Calculated properties

- VCoIrAl [No. 216]: r2SCAN states at the Fermi level per eV per atom of its element (V 3d) 0.56, states at the Fermi level per eV per atom of its element (Co 3d) 0.19, states at the Fermi level per eV per atom of its element (Ir 5d) 0.13, states at the Fermi level per eV per atom of its element (Al 3p) 0.094
- K$_{2}$RuBr$_{2}$Cl$_{4}$ [No. 69]: r2SCAN+rVV10 shifted to the HSE06 gap refractive index at long wavelengths 2.03, electronic permittivity 4.13, refractive index at 589 nm 2.21, birefringence at long wavelengths 0.156, birefringence at 589 nm 0.282, onset of direct absorption at 1 per μm 2.78 eV
- Ag$_{2}$CdGeTeSe$_{3}$ [No. 8]: r2SCAN+rVV10 shifted to the HSE06 gap refractive index at 589 nm (along b) 2.68, refractive index at 589 nm (at 4° from a) 3.27, refractive index at 589 nm (nearly perpendicular to the ab plane) 3.44
- Ti$_{3}$Cu$_{2}$ [No. 139]: r2SCAN reflectance (450 nm) 54 %, reflectance (550 nm) 53 %, reflectance (633 nm) 58 %, reflectance (650 nm) 57 %
- Bi$_{2}$MnTiO$_{6}$ [No. 146]: r2SCAN+U shear modulus 26.5 GPa, Young's modulus 72.7 GPa, Poisson ratio 0.37, density 7.77 g/cm³, hydrostatic bulk modulus 86.9 GPa, universal anisotropy index 7.1
- Sr4P2O [P21/m]: r2SCAN+rVV10 mean Bader basin volume (Sr) 21.8 Å³, mean Bader basin volume (P) 46.5 Å³, mean Bader basin volume (O) 17.2 Å³
- Li$_{2}$Mo$_{4}$O$_{13}$ [No. 2]: r2SCAN mean electron effective mass 5.60 electron masses
- Ba$_{3}$Fe$_{2}$HfO$_{9}$ [No. 164]: r2SCAN+U (remark: metallic, and in good metals electrons carry most of the heat) bulk over shear modulus 1.65, longitudinal sound speed 6.18 km/s, transverse sound speed 3.58 km/s, mean sound speed 3.98 km/s, Debye temperature 502 K, minimum lattice thermal conductivity 1.3 W/(m K)
- C$_{12}$H$_{8}$MoN$_{2}$O$_{4}$Zn [No. 11]: r2SCAN+rVV10 (remark: elastically unstable) elastic constant (C46) 3.5 GPa
- Ti2CuZn3 [Fmmm]: r2SCAN states at the Fermi level per eV per atom of its element (Ti 3d) 0.91, states at the Fermi level per eV per atom of its element (Cu 3d) 0.095, states at the Fermi level per eV per atom of its element (Zn 3d) 0.013
- BiV$_{5}$O$_{10}$ [No. 12]: r2SCAN+U volume 11.4 Å³ per atom
- W$_{2}$MoSe$_{4}$S$_{2}$ [No. 156]: r2SCAN+rVV10 distance to the next valence band 0.11 eV
- Ag2MgF4 [Cmmm]: r2SCAN with spin–orbit coupling valence spin splitting 0.00 meV, valence spin splitting coefficient α 0.00 eV Å, conduction spin splitting 0.00 meV, conduction spin splitting coefficient α 0.00 eV Å
- Ti$_{2}$Ru$_{3}$Ga [No. 164]: r2SCAN electrons per atom (filled shells, Ga 4p) 2.3, band centre from the Fermi level (filled shells, Ga 4p) -3.37 eV
- Mg$_{2}$MnTaO$_{6}$ [No. 1]: r2SCAN+U formation energy -2.85 eV per atom
- YTaIr [Imma]: r2SCAN formation energy -0.62 eV per atom
- ScNiGe$_{2}$ [No. 71]: r2SCAN elastic constant (C11) 189 GPa, elastic constant (C12) 52.9 GPa, elastic constant (C13) 100 GPa, elastic constant (C22) 261 GPa, elastic constant (C23) 70.4 GPa, elastic constant (C33) 180 GPa
- C$_{14}$H$_{9}$N$_{3}$O$_{3}$ [No. 4]: r2SCAN+rVV10 mean Bader charge (C) 0.25 e, mean Bader charge (H) 0.10 e, mean Bader charge (O) -0.73 e, mean Bader charge (N) -0.73 e
- CuInSn$_{2}$ [No. 160]: r2SCAN calculated band gap 0.00 eV
- RbK2BiCl6 [R3]: r2SCAN+rVV10 field gradient Vzz (Rb) 1.74 ×10²¹ V/m², field gradient's asymmetry (Rb) 0.00, quadrupole coupling size (Rb) 5.61 MHz, highest NQR line (Rb) 2.81 MHz, field gradient Vzz (Bi) -1.02 ×10²¹ V/m², field gradient's asymmetry (Bi) 0.00
- RbGdO2 [R-3m]: HSE06 calculated band gap 4.95 eV
- Ba$_{2}$Mn(BO$_{3}$)$_{2}$ [No. 166]: r2SCAN+U mean electron effective mass 0.49 electron masses
- Tb2Pd2Sn [P4/mbm]: r2SCAN plasma frequency 4.19 eV, rms Fermi velocity 5.50 ×10⁵ m/s, resistivity times mean free path 16.5 ×10⁻¹⁶ Ω m², lowest plasma frequency 3.57 eV, highest plasma frequency 5.21 eV, resistivity times mean free path along best axis 12.0 ×10⁻¹⁶ Ω m²
- RbNp$_{2}$Br$_{11}$ [No. 72]: r2SCAN+U volume 43.9 Å³ per atom
- Sr$_{4}$Bi$_{2}$S [No. 139]: r2SCAN+rVV10 mean Bader basin volume (Sr) 22.6 Å³, mean Bader basin volume (Bi) 70.5 Å³, mean Bader basin volume (S) 30.6 Å³
- Ca2Pt4Si3Sb [P-4m2]: r2SCAN interband ε2 (3 eV) 5.5, interband ε2 (5 eV) 7.0
- BaNi$_{2}$Ge$_{2}$ [No. 139]: r2SCAN width of hyperbolic range 0.00 eV, mean interband ε2 from 800 to 2500 nm 19
- Sc$_{6}$P$_{2}$N [No. 14]: r2SCAN permittivity at 633 nm (ε1) 1.2, permittivity at 633 nm (ε2) 10
- CaY$_{2}$ScAs$_{4}$ [No. 10]: r2SCAN interband ε2 (0.5 eV) 6.9, interband ε2 (0.75 eV) 21, interband ε2 (1 eV) 12, interband ε2 (1.25 eV) 13, interband ε2 (1.5 eV) 11, interband ε2 (2 eV) 7.5
- Y$_{6}$Ag$_{5}$Au [No. 65]: r2SCAN width of hyperbolic range 0.00 eV, mean interband ε2 from 800 to 2500 nm 29
- Sc$_{3}$AsTe$_{2}$ [No. 15]: r2SCAN field gradient Vzz (As) -2.06 ×10²¹ V/m², field gradient's asymmetry (As) 0.34, quadrupole coupling size (As) 15.5 MHz, highest NQR line (As) 7.88 MHz
- Ti$_{4}$NiInN$_{2}$ [No. 187]: r2SCAN magnetisation 0.007 T, spin polarisation at Fermi level 0.0 %